DFT results

[r2SCAN meta-GGA] cubic Al3Ti (111) surface, film thickness 9.1 Å: work function = 4.42 eV
[vdW-DF-cx] CSi7 [C2/m] (remark: doubtful: it includes the strain energy of another functional's geometry): E_form = 0.89 eV/atom
[DFT-LDA] wurtzite AlN [P6_3mc]: electron effective mass = 0.31 mₑ
[PBEsol+DMFT] B2 CoTi, Pt_{Ti} defect, 1 of 16 replaced: largest long-lived d-shell local moment in the paramagnetic state = 0.500 Bohr magnetons, largest instantaneous d-shell magnetic moment = 1.618 Bohr magnetons
[HSE06 hybrid DFT] InAlS2 [C2], (100) surface, 5.0 Å film: calculated VBM–CBM gap = 3.47 eV
[HISS] AlCr4W [F-43m]: mean density of states in a window of roughly ±0.4 eV centred on EF = 0.345 states/eV per atom
[optB86b-vdW] spinel ZnGa2O4 [Fd-3m], Na substituting for Zn, 1 in 8 (remark: doubtful: the moment doesn't fit the electron count, so bands are partly filled on this k-mesh): net spin magnetisation per cell = 0.742 Bohr magnetons, largest atomic spin magnetic moment = 0.051 Bohr magnetons
[r2SCAN+D3(BJ)-ATM] Sr4BiTe2Br [I4/mmm]: cell volume per atom = 36.9 Å3/atom
[DFT (PBEsol)] ScV2 [I4/mmm], (110) surface, 4.5 Å film: work function = 2.85 eV
[HSE06 hybrid DFT] Rb2SnTe4Zn2 [C2/m]: calculated VBM–CBM gap = 1.01 eV
[HSE06 hybrid DFT] Al4NP3 [R3m], As_{P} defect (site 3 of 3), 1 of 12 replaced (remark: doubtful: it includes the strain energy of another functional's geometry): substitution energy = 0.46 eV
[SevenNet-l3i5 (machine-learned potential)] Co4Pd2PtMn2 [C2/m]: Debye temperature (elastic) = 316.1 K
[DFT (PBEsol)] FeNi5B6 [Amm2]: mean density of states in a window of roughly ±0.4 eV centred on EF = 0.368 states/eV per atom, spin polarisation near the Fermi level = -7.62 %, largest atomic spin magnetic moment = 0.719 Bohr magnetons
[r2SCAN meta-GGA] BaCoF6 (11-20) surface [R-3m], film thickness 7.3 Å: conduction band minimum below the vacuum level = 7.82 eV
[r2SCAN meta-GGA] beta-F6Na2Th: cell length a = 5.946 Å, c = 3.838 Å [lab value: a = 5.99, c = 3.84 Å (β2-F6Na2Th type)]
[DFT-LDA] Ge3Si [Cm], neutral Ge vacancy (site 2 of 12), 64-atom cell: calculated occupied-unoccupied gap = 0.000 eV
[PET-MAD-S 1.6 (machine-learned potential)] Ti3InN2 [P63/mmc], neutral Ti vacancy (3-fold site), 48-atom cell, from the pure elements: formation enthalpy = 2.55 eV
[r2SCAN meta-GGA] Ag2Al2Cu [R3m], neutral Ag_{Cu} defect, supercell size: 35 atoms: average outward movement of the atoms coordinating the defect site = 0.061 Å, max. displacement of host atoms = 0.075 Å
[PET-OMat-S (machine-learned potential)] CdHg6Te7 [P1], neutral V_{Hg} defect (site 2 of 6), 28 atoms per supercell, pure elements as reference: formation enthalpy = 1.46 eV
[HISS] Hf3TiTe8 [R-3m], sheet, 3 layers (remark: doubtful): mean density of states in a window of roughly ±0.2 eV centred on EF = 0.084 states/eV per atom
[vdW-DF2] Al3MgZr12 [P4/mmm], In_{Al} defect (site 2 of 2), 1 of 6 replaced (remark: doubtful: it includes the strain energy of another functional's geometry): substitution energy = 0.66 eV
[HSE06 hybrid DFT] N2TaW (010) surface [Cmc2_1], film thickness 8.7 Å (remark: doubtful: it includes the strain energy of another functional's geometry): surface energy per unit area = 2.38 J/m2
[HSE06 hybrid DFT] Ag3AlLa (100) surface [I4mm], film thickness 8.6 Å: work function = 3.50 eV
[HSE06 hybrid DFT] Ti3GaN [P4/mbm], (100) surface, 14.1 Å film: calculated VBM–CBM gap = 0.00 eV